First-principles data

When LiPt2Al4 (R-3m, No. 166) (wavelength: 800, thickness: 10) is calculated with GGA-PBEsol, the reflectivity difference ΔR between polarisations at λ = 800 nm is 2 points.

When LiNi2Al4 (R-3m) (wavelength: 800, thickness: 10) is calculated with GGA-PBEsol, the reflectivity difference ΔR between polarisations at λ = 800 nm is 2 points.